Crystal	System	Method	Remark	Result
adsorbate-free Ru (0001) facet	surface Ru atom (bonded to 9 Ru, and to N of the adsorbate; 0.1 Å above the adsorbate-free surface's top heavy atom; one of 3 alike) beside intact adsorbed NH, coverage 0.99 × 10¹⁴ cm⁻²	PBEsol ΔSCF on r²SCAN+rVV10 geometries	-	EB(Ru 3d5/2) (EF = 0, calibrated to one experimental line) 279.91 eV; Ru 3d5/2 chemical shift referenced to the substrate's own Ru 3d5/2 line -0.09 eV
bare, unpassivated (110) RuAl	surface Ru atom (bonded to 6 Al and 4 Ru, and to Si of the adsorbate; level with the adsorbate-free surface's top heavy atom) beside reacted SiF4 (split into F3Si (on Ru) and F (on Al and Ru)), coverage 1.00 × 10¹⁴ cm⁻²	r²SCAN ΔSCF on r²SCAN+rVV10 geometries	its lab check passed, but had no case like this; its calibration, in a metal, may not carry over; other products may be lower	EB(Ru 3d5/2) (EF = 0, calibrated to one experimental line) 278.91 eV